r2SCAN on r2SCAN+rVV10 geometries run on glassy ZnSnO3, reaction Sn-O + HF → Sn-F + H-O of one molecule with one Sn-O bond, at a representative 2.08 Å Sn–O bond, with the attacked Sn coordinated by 6 O, and the leaving O by 2 Zn and 2 Sn at 100°, 102° and 129° to that bond (remark: the same calculation in r2SCAN+rVV10 missed its lab check on reaction energies; a learned potential made the glass; other bonds change too; the search is unsure in glasses with a metal; the molecule falls apart with no barrier; the attacked bond doesn't fully break; includes a lasting rearrangement of the glass) finished: reaction energy relative to the gas-phase molecule and the pristine glass (negative = exothermic) = -0.11 eV
ωB97X-D3(BJ) run on pre-reaction complex of the gas-phase oxidative addition Ru(CH2CHCH2)2 + SiH2Cl2 → Ru(CH2CHCH2)2(SiH2Cl)Cl, S = 0 finished: distance between the Si and Cl atoms whose bond is broken in the reaction = 2.10 Å, Si–Cl Mayer BO (bond cleaved in the reaction) = 1.06, Ru-Si internuclear distance for the bond formed in going from reactants to products = 2.27 Å, MBO of the Ru–Si bond that forms in the reaction = 0.90, Ru-Cl internuclear distance for the bond formed in going from reactants to products = 3.55 Å, MBO of the Ru–Cl bond that forms in the reaction = 0.05
r2SCAN run on non-crystalline InGaZnO4, O atom (bonded to 2 In and 1 Ga; 2.96 Å from the defect) at an O vacancy with one H 3.5 Å away (charge -1; as H on metal; the missing O was bonded to 3 In and 1 Zn; the metals nearest to the vacant site are Zn at 1.5 Å, Zn at 1.7 Å, Zn at 1.8 Å, Zn at 2.4 Å and Zn at 3.2 Å) (remark: not checked against measurements; a learned potential made the glass; metals trap two of the electrons, and in HSE06 such forms are almost never as stable as charge +1; includes a lasting rearrangement of the glass; without the cell's charged background, about 0.2 eV higher per unit of positive charge; with the core hole its sign may differ) finished: initial-state oxygen 1s core-electron binding energy minus its mean value in the film without defects = 0.12 eV, ΔEB(O 1s, initial state) with respect to the same site in the defect-free cell = 0.29 eV
binary-encounter-Bethe (BEB) theory on G0W0 levels//ωB97X-D3(BJ) run on gaseous Rh(SiH3)(CO)4, name: tetracarbonyl(silyl)rhodium (remark: not checked against measurements) finished: electron-impact ionization rate constant (Maxwellian EEDF, Te = 2 eV) = 5.7e-16 m³/s, electron-impact ionization rate constant (Maxwellian EEDF, Te = 3 eV) = 4.3e-15 m³/s, electron-impact ionization rate constant (Maxwellian EEDF, Te = 5 eV) = 2.7e-14 m³/s, electron-impact ionization rate constant (Maxwellian EEDF, Te = 10 eV) = 1.4e-13 m³/s
HSE06 + transition-state theory with a kT/h prefactor run on a Ga dangling bond (backed by three N) near the interface of SiO2 on the polar faces of Al0.25Ga0.75N, 0.6 Å into the Al0.25Ga0.75N from interface 1, the metal face, (0001), of Al0.25Ga0.75N against SiO2, total charge 0, reaction: Ga-F + H2O → Ga-OH + HF (remark: one path at one site in one model; more than one step, with one saddle converged; not checked against measurements) finished: common logarithm of the forward rate coefficient in s⁻¹, with zero-point correction, at 125 °C = -1.9, common logarithm of the forward rate coefficient in s⁻¹, with zero-point correction, at 400 °C = 4.4
a mean-field microkinetic model on r2SCAN+rVV10//rev-vdW-DF2 (worse than guessing on published processes) run on tungsten thermal ALD on W(110), precursor W(CH3)6, second reactant O3, third reactant H2, doses: 10 Pa for 2 s then 100 Pa for 10 s then 100 Pa for 10 s, with 5 s purges (remark: this model missed its lab check; the model has no sink for the precursor's carbon, so any that stays limits growth; saturation is unsure, as dense layers rebuild the surface; self-limited growth) finished: net areal density of W atoms added per cycle at 300 °C = 1.8 atoms/nm², net areal density of W atoms added per cycle at 400 °C = 1.8 atoms/nm²
rev-vdW-DF2 run on bare Rh(111), ordered monolayer of the sulfonic acid C8H18O3S (R-SO3H → RSO3* + ½ H2, R = octyl), 4.02 molecules per nm², 1 per cell (remark: not checked against measurements) finished: energy change per molecule on reaction of the gas with the uncoated surface (negative if energy is released) = -1.70 eV, reaction energy per unit area relative to the uncoated surface and gas-phase molecules (negative = favorable) = -6.8 eV/nm², work function of the bare surface = 5.46 eV
rev-vdW-DF2 run on Cu(100) with one top-layer Cu atom replaced by Nb (remark: this method missed its lab check on pure metals) finished: formation energy of substitutional Nb on the Cu site (referenced to the elemental solids) = 1.81 eV, segregation energy E_seg with respect to the same type of site at a depth of 5.4 Å (negative if this site is favoured) = 0.71 eV
HSE06 run on interstitial H near the interface of SiO2 on Si(111), 3.4 Å into the amorphous SiO2 from interface 1, bonded to 1 O at charge +1, bonded to 1 Si at charge -1 (remark: one site in one model; its rebonding leaves an atom further out short of a bond) finished: net magnetic moment (spin only) in charge state -1 = 0.00 μ_B, length of the shortest bond formed by the H atom, with Si, charge state -1 = 1.464 Å, IAO atomic charge of H for the defect in charge state -1 = -0.19 e
r2SCAN run on Pd (No. 225), He interstitial, at 1 bar He, assuming no compound formation (remark: not checked against measurements; run without spin, though r2SCAN would give the crystal moments) finished: base-10 logarithm of the solid solubility of helium at 100 °C in atoms per matrix atom = -55.9, base-10 logarithm of the solid solubility of helium at 400 °C in atoms per matrix atom = -33.1, base-10 logarithm of the solid solubility of helium at 800 °C in atoms per matrix atom = -22.5
HSE06 run on zinc-blende SZn, Si substitutional on S finished: zero-phonon line energy E_ZPL for capture of a hole by the defect with charge -1 = 1.87 eV, reorganization energy for hole capture by the q = -1 defect = 0.47 eV, mean energy of the phonons coupled to hole capture by a centre of charge -1 = 26 meV, lower limit of the Huang-Rhys parameter for hole capture at q = -1 = 18.3, classical barrier height Eb for nonradiative h⁺ capture at q = -1 = 1.03 eV, emission peak energy for radiative hole capture in charge state -1 = 1.39 eV
optB88-vdW//rev-vdW-DF2 run on SiH3CH3* dissociation into SiH2CH3* and H* on the Si-terminated (112) surface of tetragonal MoSi2 with 5.6 preadsorbed I atoms per nm², in-plane cell area 1.24 nm² (remark: the same calculation in rev-vdW-DF2 missed its lab check on clean surfaces' barriers; the surface itself rearranges; the barrier may be far too high, as the path may not begin at the reactant's lowest pose; the layer rearranges into a higher form than its reference, and a lower one may exist; the search may have missed a lower arrangement of the layer) finished: activation barrier relative to the adsorbed reactant = 1.17 eV
r2SCAN-D4//ωB97X-D3(BJ) run on silylation channel of the gas-phase SiH2I2 + SiH2Cl2 reaction leading to SiH2ISiHCl2 + HI (remark: not checked against measurements) finished: ΔH‡(298 K) relative to separated reactants on the singlet surface = 187.7 kJ/mol
DD-PBE0 on HSE06 geometries run on sapphire (Al2O3), Hf substitutional on Al next to a vacant O site, charge -1, spin 1, about C1 symmetry, nucleus: O with 4 Al at 1.82 to 2.07 Å, 3.05 Å from the atom with the most spin (remark: the ground state is unsure) finished: ¹⁷O Fermi contact term = -39.2 MHz, A_dip(¹⁷O) (A∥ = A_iso + 2A_dip) = -3.59 MHz, ¹⁷O quadrupole coupling constant = 2.58 MHz, N↑ − N↓ in the atom's Voronoi cell = 0.068 electrons
RPBE//r2SCAN+rVV10 run on GaN(0001) with 75 % Cl coverage relative to top-layer Ga, ligand transfer Cl* + H(Me2amd) → Me2amd* + HCl (Me2amd = N,N'-dimethylacetamidinate), which hands Me2amd to a top Ga atom (originally bonded to 3 N and 2 Cl), surface area of 1.05 nm² per cell (remark: r2SCAN+rVV10 missed its lab check on barriers; a higher saddle may lie on the way; a lower path may exist; the polar slab has an unscreened field; the saddle may be that of another motion) finished: forward activation barrier starting from the adsorbed reactant = 3.46 eV, energy of the TS referenced to the separated reactants = 3.69 eV, backward barrier from an intermediate = 0.37 eV
r2SCAN run on amorphous In-Ga-Zn-O (In:Ga:Zn = 2:1:2), In atom (neighbours O at 2.07, 2.11, 2.12, 2.16 and 2.18 Å; nearest metal Zn at 3.00 Å; 5.28 Å from the defect) at an O vacancy holding one H (charge 0; as H on metal; the missing O was bonded to 2 Ga and 1 Zn; nearest metals Ga at 1.7 Å, Zn at 1.9 Å, Ga at 2.3 Å, Zn at 3.0 Å and In at 3.4 Å) (remark: not checked against measurements; a learned potential made the glass; it may ionize in a larger cell; this method's Ga and In couplings were 30 to 70% too small in two measured radicals; the isotropic part lacks core polarization; this form is never the stable one in HSE06) finished: ¹¹⁵In isotropic hyperfine coupling constant = 224 MHz, smallest-magnitude principal value of the ¹¹⁵In hyperfine tensor = 220 MHz, principal ¹¹⁵In hyperfine coupling constant of intermediate magnitude = 221 MHz, ¹¹⁵In hyperfine coupling tensor principal component (largest in magnitude) = 231 MHz
PBEsol on HSE06 geometries run on zinc-blende GaAs (F-43m), Sn on Ga's site next to interstitial H, charge +1, spin 1/2, about C3v symmetry, nucleus: As with 1 H at 1.56 Å, 3 Ga at 2.48 Å and 1 Sn at 2.95 Å, 2.95 Å from the atom with the most spin (remark: this charge is never the stable one; the isotropic part lacks core polarization; in a test radical the isotropic part was over 25% off the all-electron value) finished: isotropic part of the ⁷⁵As hyperfine interaction = 346 MHz, axial hyperfine interaction parameter b for ⁷⁵As (where A∥ = a + 2b) = -6.18 MHz
RPBE//rev-vdW-DF2 run on CoCl2 adsorbed on Al/Co-terminated CoAl(110) precovered with 5.5 C2H5 per nm², 0.91 nm² cell (remark: the same calculation in rev-vdW-DF2 missed its lab check on clean surfaces; the layer rearranges into a higher form than its reference, and a lower one may exist; the search may have missed a lower arrangement of the layer) finished: adsorbate binding energy (negative = attractive) = -0.06 eV
HSE06 run on bixbyite In2O3 (Ia-3), Co on In's site, on the In site with 6 O neighbours at a mean 2.18 Å, net spin 3 μB at charge +1 and 4 μB at charge 0, in a metastable form at charge +1 finished: transition level ε(+/0) measured from the VBM = 0.55 eV, transition level ε(+/0) measured down from the CBM = 2.06 eV
r2SCAN run on amorphous In-Ga-Zn-O (In:Ga:Zn = 3:1:2), O atom (bonded to 2 In and 1 Ga; 3.32 Å from the defect) at an O vacancy (charge 0; the missing O was bonded to 1 In and 2 Zn; nearest metals Zn at 1.7 Å, Zn at 1.8 Å, In at 1.8 Å, In at 3.2 Å and Ga at 3.5 Å) (remark: such values missed their lab check; a learned potential made the glass) finished: ¹⁷O C_Q = 4.67 MHz, electric field gradient asymmetry parameter = 0.19
PBEsol run on fcc Ni, Mn-vacancy complex, in the lowest-lying minimum on its diffusion path (remark: a rival form or path lies close; the same calculation in RPBE missed its lab check) finished: lowest principal elastic dipole moment (positive sign: defect expands the lattice) = -3.9 eV, intermediate eigenvalue of the elastic dipole tensor (positive for lattice expansion) = -2.7 eV, P1 (elastic dipole principal values ordered P1 ≥ P2 ≥ P3, positive for dilatation of the crystal) = -2.0 eV
r2SCAN run on an extra Co atom in amorphous SrTiO3, charge +1, Fermi level at mid-gap, mean over cells' lowest sites (remark: not checked against measurements; a learned potential made the glass) finished: E_sol vs. bulk Co = 0.52 eV, solution energy referenced to the isolated Co atom = -4.10 eV
HSE06 on r2SCAN geometries run on Ge (No. 227), ordered Ga-for-Ge substitution (1 per 16 Ge sites), R3m Ge15Ga cell, zero net charge, [111] tensile loading, transverse and shear stresses relaxed (remark: on a coarse k-mesh that may miss the band edges) finished: HOMO–LUMO gap at the maximum r2SCAN stress (zero if the dopant introduces carriers) = 0.00 eV
r2SCAN run on OZn (No. 186), Cu_i at the mixed-type threading dislocation (b = a+c), b = 1/3⟨11-23⟩, line direction [0001], slip plane (1-100), lowest-energy core found, one defect every 10.4 Å along the line finished: Cu nearest-neighbour distance at the dislocation core (q = +1) = 1.80 Å, net atomic charge of Cu at the dislocation core from Löwdin population analysis, charge state +1 = 0.64 e, separation between the most favourable binding site and the centre of the dislocation core in charge state +1 = 4.4 Å, ΔV/V (Voronoi) of its most favorable site in the clean core (q = +1) = 0.7 %
rev-vdW-DF2//r2SCAN+rVV10 run on O/Ag(100) with 6.0 O atoms nm⁻² adsorbed on the originally clean surface, removal of one surface atom as AgO(g), surface area of 1.33 nm² per cell (remark: not checked against measurements; an upper bound) finished: E_removal (easiest site found, any ligands from the surface) = 4.01 eV
HSE06 run on α-quartz O2Si, Al substitutional on Si next to the Na interstitial, charge -1, spin 1/2, about C1 symmetry, nucleus: Al with 4 O at 1.71 to 1.78 Å, part of the defect, 3.24 Å from the atom with the most spin (remark: this charge is never the stable one; the isotropic part lacks core polarization) finished: smallest-magnitude principal component of A(²⁷Al) = 0.69 MHz, ²⁷Al principal hyperfine constant Aii (middle in magnitude) = 1.24 MHz, largest-magnitude principal component of A(²⁷Al) = 1.76 MHz
r2SCAN+rVV10 run on ZrO2 (polar orthorhombic, No. 29) doped with V on 6.25% of cation sites and N on 3.12% of anion sites, unstressed, one Zr30V2O62N2 SQS, uniform polarization inversion, SA-type oxygen displacement across the cation planes, Pbcm structure on the path finished: transition-state volume per cation = 32.82 Å3, calculated Eg (at the transition state) = 2.53 eV
rev-vdW-DF2 run on CF3 adsorbed on Ir(100) finished: Bader net charge Q_ads = -0.32 e, work function change upon adsorption at one adsorbate per 1.19 nm² = 0.29 eV, highest harmonic vibrational frequency of the adsorbate = 992 1/cm
r2SCAN+rVV10//rev-vdW-DF2 run on Si2Cl6(ads) on (Co,Si)-terminated CoSi(100) with PF3(ads) already present at 3.4 nm⁻², in-plane cell area 1.17 nm² (remark: the same calculation in rev-vdW-DF2 missed its lab check on clean surfaces; an adsorbed state may be short-lived; the slab's lower magnetic state isn't used) finished: change in adsorption energy relative to the clean surface (positive = weaker binding) = 0.64 eV
r2SCAN run on HfO2 (Pca21), polar orthorhombic structure, axes b < c < a, in tension along [001], other stresses relaxed finished: transverse strain ε⊥ orthogonal to [100] and the load under an applied tensile strain of 1% = -0.3 %, transverse strain ε⊥ orthogonal to [100] and the load under an applied tensile strain of 2.5% = -0.7 %, transverse strain ε⊥ orthogonal to [100] and the load under an applied tensile strain of 5% = -1.4 %, transverse strain ε⊥ orthogonal to [100] and the load under an applied tensile strain of 7.5% = -2.3 %, transverse strain ε⊥ orthogonal to [100] and the load under an applied tensile strain of 8.8% = -2.8 %, transverse strain ε⊥ orthogonal to [100] and the load under an applied tensile strain of 9.1% = -3.0 %
HSE06 run on wurtzite AlN (No. 186), Ca substitutional on Al next to a Zr substitutional on Al, charge -1, spin 1/2, about Cs symmetry, nucleus: Al with 4 N at 1.84 to 1.90 Å, 3.21 Å from the atom with the most spin, mean of 2 alike finished: N↑ − N↓ in the atom's Voronoi cell = 0.011 electrons, atomic s spin population ρs (PAW sphere) = 0.004 electrons, integrated p spin density inside the atomic PAW sphere = 0.004 electrons, integrated d spin density inside the atomic PAW sphere = 0.001 electrons
HSE06 on r2SCAN geometries run on amorphous In-Zn oxide (In:Zn = 1:3), O atom (bonded to 2 In and 2 Zn; 3.27 Å from the defect) at interstitial H (charge -1; as a hydroxyl; nearest metals Zn at 2.3 Å, Zn at 2.4 Å, Zn at 2.5 Å, Zn at 2.5 Å and Zn at 2.5 Å) (remark: such values missed their lab check; a learned potential made the glass; it may ionize in a larger cell; metals trap two of the electrons, and in HSE06 such forms are almost never as stable as charge +1) finished: ¹⁷O C_Q = 2.38 MHz